formula & space group & method & ΔH$_{f}$ [eV/atom] \\
\hline
tetragonal NpPd$_{2}$Si$_{2}$ & I4/mmm, #139 & r2SCAN meta-GGA & -0.84 \\
tetragonal YPd$_{2}$Si$_{2}$ & I4/mmm, #139 & r2SCAN meta-GGA & -0.98 \\
tetragonal ScZrV$_{2}$Ge$_{2}$ & P4mm, #99 & r2SCAN meta-GGA & -0.71 \\
orthorhombic PbAl$_{2}$S$_{4}$ & Cccm, #66 & r2SCAN meta-GGA & -1.12 \\